First-principles data

| Formula | Symmetry | Functional | Result |
|---|---|---|---|
| beta-N2SZr2 | - | hybrid DFT (HSE06) | net spin moment 0.00 μ_B/atom |
| YCoNi4Si3 (yttrium cobalt nickel silicide) | Cmcm | DFT (r2SCAN) | V/N 13.3 Å³/atom |
| TlCu6S4 | I4/mmm | DFT (r2SCAN) | net spin moment 0.00 μ_B/atom |
| MnCuP (manganese copper phosphide) | P4/nmm | DFT (r2SCAN) | formation enthalpy -0.35 eV per atom |
| KCuGaF6 (potassium copper gallium fluoride) | P-421m | DFT (r2SCAN) | highest magnetic moment on any atom 0.72 μB; saturation magnetization 0.00 T; E(lowest non-FM order) − E(FM) -118.2 meV per magnetic atom |
| Y2NiSi3 | C2221 | DFT (r2SCAN) | net spin moment 0.00 μ_B/atom |
| Rb2K2IrO4 | C2/m | DFT (r2SCAN) | theoretical density 4.67 g/cm3; ΔE vs. competing phases -2 meV per atom; energy of cohesion 3.78 eV per atom |
| RbNa2Mn3P3 (rubidium sodium manganese phosphide) | P4/nmm | DFT (r2SCAN) | theoretical density 3.35 g/cm3; ΔE vs. competing phases 21 meV per atom; energy of cohesion 3.20 eV per atom; DOS(E_F) 0.11 per eV per atom |